{"formula": "Au4Mn2Pd3", "sg": "No. 12", "xc": "HISS", "remark": "not the ground state", "magnetization M [μB/atom]": 1.05}
{"formula": "tolbachite (cupric chloride)", "xc": "LDA", "magnetization M [μB/atom]": 0.33}
{"formula": "Ag3Mn3Te8V", "sg": "No. 166", "xc": "PBEsol", "magnetization M [μB/atom]": 0.87}
{"formula": "MgVRh2", "sg": "Fm-3m", "xc": "r²SCAN+SOC", "magnetization M [μB/atom]": 0.24}
{"formula": "Cr2N2Ti3V", "sg": "No. 164", "xc": "PBEsol", "magnetization M [μB/atom]": 0.14}
{"formula": "SbNiF6", "sg": "R-3", "case": "at 6 GPa", "xc": "BLYP+SOC", "magnetization M [μB/atom]": 0.15}
{"formula": "MnFe2Al4", "sg": "R-3m", "xc": "r²SCAN", "magnetization M [μB/atom]": 0.87}
{"formula": "InMnNiPt", "sg": "No. 216", "case": "at 4 GPa", "xc": "PBEsol", "magnetization M [μB/atom]": 1.04}
{"formula": "CrSbO4 (chromium antimonate)", "sg": "No. 65", "xc": "WC", "magnetization M [μB/atom]": 0.50}
{"formula": "MoNbO8Ti2", "sg": "No. 21", "xc": "PBEsol", "magnetization M [μB/atom]": 0.21}
{"formula": "Np2Rh2Sn", "sg": "No. 127", "case": "+2% uniaxial strain along [001]", "xc": "PBEsol", "magnetization M [μB/atom]": 1.31}
{"formula": "Hf2Mn3Fe", "sg": "R-3m", "xc": "r²SCAN", "magnetization M [μB/atom]": 0.88}
{"formula": "CoNi5PdPt", "sg": "No. 123", "xc": "PBEsol+SOC", "magnetization M [μB/atom]": 0.69}
{"formula": "C14H20CuF12N2O2", "sg": "P2/c", "case": "at 1.5 GPa", "xc": "TASK", "magnetization M [μB/atom]": 0.02}
{"formula": "ReMo3S7Se", "sg": "P3m1", "xc": "HSE06+D3(BJ)", "magnetization M [μB/atom]": 0.07}
{"formula": "Mn2RuAuSb2", "sg": "P-4m2", "xc": "r²SCAN", "magnetization M [μB/atom]": 1.29}
{"formula": "Co3Cu7", "sg": "Cm", "xc": "PBEsol", "magnetization M [μB/atom]": 0.46}
{"formula": "MnNi3", "sg": "No. 139", "xc": "HSE06", "magnetization M [μB/atom]": 1.47, "lab value": "MnNi3 (Cu3Au type, Pm-3m): saturation moment per atom = 1.1 μB (0 K, ordered)"}
{"formula": "AlCo2NiPt2", "sg": "No. 12", "case": "+3% uniaxial strain along [001], other dimensions held", "xc": "r²SCAN", "remark": "doubtful: the cells may be in different spin or electronic states, so their differences needn't come from the stated change", "magnetization M [μB/atom]": 0.74}
{"formula": "Al5CoTi2", "sg": "No. 123", "case": "at 4.5 GPa", "xc": "TASK", "remark": "doubtful: the run may have ended in a false, metastable or unconverged electronic or spin state", "magnetization M [μB/atom]": 0.19}
{"formula": "MnNb2O6 (manganese(II) niobate)", "sg": "No. 136", "xc": "PBEsol", "magnetization M [μB/atom]": 0.56}
{"formula": "Fe4NiPt4", "sg": "No. 139", "case": "at 8 GPa", "xc": "PBEsol", "magnetization M [μB/atom]": 1.44}
{"formula": "CoIrScSi", "sg": "No. 216", "xc": "WC", "magnetization M [μB/atom]": 0.25}
{"formula": "Ni7Rh", "sg": "No. 225", "case": "-1.6% biaxial strain in the (001) plane", "xc": "LDA", "magnetization M [μB/atom]": 0.55}